Simulation summary

| Crystal | Symmetry | Case | Theory | Cubic anharmonic force as a percentage of the harmonic force at classical thermal displacements | Four-phonon percentage of the total scattering rate of heat-carrying phonons | Coherences' conductivity κ_C as a percentage of total lattice thermal conductivity |
|---|---|---|---|---|---|---|
| PbAlO(BO3) | Pnma | at 600 K | r²SCAN | 17 | 9 | 24 |
| CaMgGe | Pnma | at 300 K | r²SCAN | 18 | 6 | 4 |
| cubic TiMnIrGe | F-43m, No. 216 | at 600 K | r²SCAN | 17 | 7 | 2 |
| monoclinic LaAsO3 | P21/c, No. 14 | at 300 K | r²SCAN | 15 | 7 | 7 |
| BiFePtO6 | P-31c | at 300 K | r2SCAN+U | 15 | 3 | 2 |
| VPt | P4/mmm | at 300 K | r²SCAN | 14 | 7 | 0.00 |
| hexagonal Ca3As2P | P-62m, No. 189 | at 300 K | r2SCAN+rVV10 | 20 | 5 | 4 |
| Sr3SnSe4 | Pmm2 | at 300 K | r2SCAN+rVV10 | 22 | 17 | 9 |
| Mn2(HPO3)F2 | Pnma | at 600 K | r2SCAN+U | 23 | 16 | 34 |
| tetragonal Mg2SnSiAs4 | I-4, No. 82 | at 300 K | r2SCAN+rVV10 | 18 | 10 | 0.00 |
| Gd2S3 | Pnma | at 300 K | r²SCAN | 16 | 6 | 9 |
| Ca3P4 | Fdd2 | at 300 K | r²SCAN | 20 | 5 | 7 |